Q: What does AM05 give for SnAuSc (10-10) (P63mc, hexagonal) (slab thickness = 3.9 Å)?
A: The average DOS within approximately ±0.2 eV of the Fermi level is 1.062 states/eV per atom.

Task: estimate the PBEsol result for KPbBr3 (potassium lead tribromide) (Cmcm, orthorhombic).
Answer: elastic-constant Debye temperature TD 121.0 K

Q: What does PET-MAD-S 1.6 (machine-learned potential) give for a neutral tin-on-sulfur antisite defect (Sn_S) in SnPbSSe (P2/m, monoclinic) (32-atom simulation cell, with respect to the elemental phases)?
A: The defect formation energy is 2.14 eV.

Q: What does HSE06 give for Ti2HfSiC4 (11-20) (P3m1, trigonal) (slab thickness = 6.7 Å)?
A: The calculated energy gap is 1.54 eV.

Task: estimate the MS-PBEl result for a neutral indium-site vacancy (V_In) (site 1 of 3) in In3Sc2Y2N7 (R3m, rhombohedral) (42-atom simulation cell, with respect to the elemental phases) (remark: doubtful: it includes the strain energy of another functional's geometry).
Answer: defect formation energy 5.09 eV

Q: What does SevenNet-l3i5 (machine-learned potential) give for IrV2Ti2 (I4/mmm, tetragonal)?
A: The ΔHf is -0.48 eV/atom.

Task: estimate the HSE06 result for the (001) surface of YbB12 (ytterbium dodecaboride) (Fm-3m, cubic) (slab thickness = 11.2 Å) (remark: doubtful: it includes the strain energy of another functional's geometry).
Answer: E_surf 4.08 J m-2

Q: What does r2SCAN give for Zr2HfAl4C6 (10-11) (R-3m, rhombohedral) (slab thickness = 8.6 Å)?
A: The E_vac − EF is 4.05 eV.

Task: estimate the r2SCAN result for Cd2Hg3S2Se3 (Cm).
Answer: mass density 6.709 g cm⁻³, ⟨dNN⟩ 2.599 angstrom, a-axis length 14.23 angstrom, cell parameter along the b axis 4.296 angstrom, c-axis length 10.50 angstrom and ∠(a, c) of the conventional cell 119.6 degrees

Task: estimate the LDA result for SnInAu6Sc8 (C2/m, monoclinic).
Answer: average DOS within approximately ±0.4 eV of the Fermi level 0.883 states/eV per atom

Task: estimate the r2SCAN+D3(BJ) result for InKBr3 (R3, rhombohedral).
Answer: volume 35.5 Å³/atom

Task: estimate the HSE12s result for Y6N5F (C2/m, monoclinic).
Answer: calculated energy gap 0.00 eV

Task: estimate the HSE06 result for the (100) surface of PtNi2Cu5 (I4/mmm) (5.4 Å film) (remark: doubtful: it includes the strain energy of another functional's geometry).
Answer: E_surf 1.15 J m-2

Q: What does PBEsol give for AgZr4 (101) (I4/m, tetragonal) (slab thickness = 7.1 Å)?
A: The E_vac − EF is 3.41 eV.

Task: estimate the BLYP result for a neutral N interstitial in MoCo8 (I4/mmm) (27-atom cell).
Answer: average DOS within approximately ±0.4 eV of the Fermi level 1.223 states/eV per atom, spin polarisation near the Fermi level -42.26 %, total spin moment ms of the cell 28.11 μ_B and largest single-site spin moment (m_max) 1.355 μ_B

Task: estimate the HSE06 result for Al11Co (P-3m1, trigonal).
Answer: average DOS within approximately ±0.4 eV of the Fermi level 0.363 states/eV per atom, spin polarisation near the Fermi level -6.29 % and largest single-site spin moment (m_max) 1.463 μ_B